## zinc-blende SiC (3C, F-43m) with 3.12% V substitution on the Si sublattice (1.5×10²¹ dopants/cm³), periodic dopant array, charge state q = 0, cell fixed to the undoped r2SCAN lattice, local symmetry -42m, no SOC
LAK on r2SCAN geometries results
remark: not checked against measurements; another form is close in energy, and other methods may prefer it
theoretical mean energy of the second-lowest majority-spin V d level in the gap (above the valence band edge): 2.17 eV
theoretical bottom of the second-lowest majority-spin V d level in the gap (above the valence band edge): 2.08 eV
theoretical top of the second-lowest majority-spin V d level in the gap (above the valence band edge): 2.22 eV
filling of the second-lowest majority-spin V d level in the gap: 0.0 %
share on V of the second-lowest majority-spin V d level in the gap: 85 %